crystal & space group & system & method & remark & result \\
\hline
ZnO (zinc oxide) & - & osmium replacing zinc, Q = +1, S = 3/2, point group ~Cs & HSE & the ground state is unsure & total net spin on oxygen atoms 0.68 electrons; total net spin on osmium atoms 2.21 electrons; total net spin on zinc atoms 0.11 electrons \\
amorphous InGaZnO4 of low density (5.24 g/cm³) & - & H atom (neighbours Zn at 1.53 Å (which has 3 O), In at 2.39 Å (6 O); nearest O at 2.49 and 2.52 Å) at an O vacancy with one H 4.2 Å away (charge -1; as H on metal; the missing O was bonded to 2 In and 1 Zn; the metals nearest to the vacant site are In at 1.6 Å, In at 1.8 Å, Zn at 2.2 Å, Zn at 2.6 Å and In at 3.4 Å) & LAK on r²SCAN geometries & such values missed their lab check, which had only other elements; a learned potential made the glass; metals trap two of the electrons, and in HSE06 such forms are almost never as stable as charge +1 & quadrupolar coupling C_Q(²H) 0.079 MHz; η$_{Q}$ 0.13 \\
amorphous 1:3:6 indium-gallium-zinc oxide & - & Zn atom (bonded to 5 O at 1.87 to 2.41 Å), defect-free quenched configuration #8 & r²SCAN with semicore states & such values missed their lab check; a learned potential made the glass & C_Q(⁶⁷Zn) -32.1 MHz \\
GaN (gallium nitride) & - & gallium vacancy adjacent to aluminum replacing gallium, spin-polarized, total moment 1 μB at charge state -2 and 0 μB at charge state -3 & HSE & such energies were too low in their lab check & vertical emission energy for radiative capture of an electron by the defect in charge state -2 0.36 eV; vertical excitation energy from the defect level to the CBM, initial charge state -3 1.57 eV; vertical luminescence energy for valence-band hole capture, initial defect charge -3 1.64 eV; vertical valence-band-to-defect transition energy, initial charge -2 2.85 eV \\
N adatom on the Al-terminated Al$_{3}$Ti(110) surface & - & 5.7 N/nm² adlayer (4 per cell), weakest-bound atom in its most stable position, in the presence of the other adatoms & rev-vdW-DF2 & - & maximal host-lattice displacement u$_{max}$ produced jointly by all N atoms in the cell 0.71 Å; energy cost of the host-lattice distortion caused by all N atoms in the cell together 2.79 eV \\
bare β-Ga$_{2}$O$_{3}$(010) & - & ordered monolayer of the carboxylic acid C5H10O2 (R-COOH → RCOO* + H*, R = butyl, H* on a surface anion), Γ = 1.46 molecules nm⁻², 1/cell & r²SCAN+rVV10 on rev-vdW-DF2 geometries & not checked against measurements; the uncoated surface has a lower, rebuilt form & energy of reaction per attached molecule starting from the unfunctionalised substrate and the gas (negative if downhill) -3.78 eV \\
Al- and Mo-codoped o-HfO$_{2}$ (Pca2₁), Al at 6.25% and Mo at 3.12% of the cation sublattice & - & zero stress, one Hf$_{29}$Al$_{2}$MoO$_{64}$ special quasirandom structure (SQS) & r²SCAN+rVV10 & - & average effective coordination number of O 3.3; mean bond length at O sites 2.102 Å \\
amorphous Ga-Zn oxide (Ga:Zn = 5:1) & - & O atom (bonded to 3 Ga; 3.43 Å from the defect) at an O vacancy with one H 2.9 Å away (charge -1; as H on metal; the missing O was bonded to 3 Ga; the metals nearest to the vacant site are Ga at 1.6 Å, Ga at 1.6 Å, Ga at 2.1 Å, Ga at 3.4 Å and Ga at 3.4 Å) & HSE06 on r²SCAN geometries & such values missed their lab check; a learned potential made the glass; metals trap two of the electrons & electric quadrupole coupling constant C_Q of the O-17 nucleus 6.09 MHz \\
Ru & Fm-3m & in shear on (111) along [11-2], other stresses relaxed & r²SCAN & past the first instability in r2SCAN & ε$_{⊥}$ (normal to the slip plane) at shear strain γ = 10.5% 0.4 %; ε$_{⊥}$ (normal to the slip plane) at shear strain γ = 14% 0.8 %; ε$_{⊥}$ (normal to the slip plane) at shear strain γ = 17.5% 1.3 %; ε$_{⊥}$ (normal to the slip plane) at shear strain γ = 21% 1.7 %; ε$_{⊥}$ (normal to the slip plane) at shear strain γ = 24.5% 2.2 % \\
silicon dangling bond back-bonded to three N atoms with an F atom added, near the interface of Si$_{3}$N$_{4}$ on the polar faces of Al$_{0.25}$Ga$_{0.75}$N & - & amorphous Si$_{3}$N$_{4}$ on Al$_{0.25}$Ga$_{0.75}$N(000$\bar{1}$) (N face), interface no. 2, 1.0 Å from the interface into the Si$_{3}$N$_{4}$ & HSE & one site in one model & total spin moment in charge state 0 0.00 Bohr magnetons; minimum bond length at the F atom (F–Si bond), charge state 0 1.605 Å; intrinsic atomic orbital (IAO) partial charge of F in charge state 0 -0.53 e \\
a single Au adatom on Si(111), with one Cl on each top Si atom & - & - & transition-state theory on HSE06//r²SCAN+rVV10 with r²SCAN+rVV10's prefactor & the same calculation in r2SCAN+rVV10 missed its lab check on barriers; the adatom is metastable, as it's lower once it enters or rearranges the surface; may depend on the cell and k-mesh; only a scale, as the barrier is under 3 kT & per-path rate constant for hopping in the lowest-barrier direction at 250 °C 4.8e+10 s⁻¹; per-path rate constant for hopping in the lowest-barrier direction at 400 °C 9e+10 s⁻¹ \\
hydroxylated m-ZrO$_{2}$(001) (7.5 μ-OH per nm²) & - & band of the O-H stretch of weakly hydrogen-bonded OH bonded to two Zr (2 modes per cell) at the reacting site after the step O-H* + HfCl4 → O-HfCl3* + HCl, cell covering 1.1 square nanometres & rev-vdW-DF2 & not checked against measurements; the product may have lower forms & integrated IR absorption intensity per cell, polarised along the surface normal 70 km/mol \\
TaN (tantalum nitride) & P$\bar{6}$m2 & brittle cleavage along a (10$\bar{1}$0) sheet of Cl solutes occupying N lattice sites, WC structure type, 2.95 Cl/nm² = 1 per 4 primitive 2D cells, no net cell charge, interplanar spacing at the cut 1.70 Å, terminations N and Ta on the two faces & r²SCAN+rVV10 on r²SCAN geometries & not checked against measurements; r2SCAN probably overstates the clean faces' magnetism; the clean faces are a reconstruction, which may need heat to form & segregation energy per Cl atom from the bulk to the relaxed fracture surface (negative for an embrittler) -5.71 eV; relative change in relaxed cleavage energy compared with the pristine crystal -54.7 %; relaxed cleavage energy (sum over both faces) 2.24 J m⁻² \\
tetragonal SrTiO3 & I4/mcm & vacancy of O next to interstitial H, charge +1, Cs but nearly C2v symmetry, local vibrational mode: the highest of 3 & r²SCAN & the perfect host has unstable modes in r2SCAN; the H fills the vacancy & mode kinetic energy fraction on the defect H 0.94; angle of the mode eigenvector to the crystallographic c axis at the defect's hydrogen atom 90 deg \\
Ge (germanium) & - & substitutional gold atom, energetically preferred configuration in each charge state & DD-r²SCAN & the spin is unsure & minimum eigenvalue of the elastic dipole tensor P(q = +1), electron chemical potential at the VBM (positive for a defect that expands the host) -2.2 eV; intermediate principal value of the elastic dipole tensor (positive = expansive) for charge state +1, Fermi level at the VBM -2.2 eV; highest elastic dipole principal value for the defect with charge +1, Fermi level at the top of the valence band (expansion positive) 9.9 eV \\
Cu$_{2}$O (cuprous oxide) & Pn$\bar{3}$m & hydrogen interstitial adjacent to chlorine replacing oxygen, charge -2, C1 symmetry, local vibrational mode: the highest of 3, mainly a stretch of Cu-H & PBEsol at r²SCAN's lattice & the structure may be metastable in r2SCAN & harmonic vibrational frequency 1575 cm^-1 \\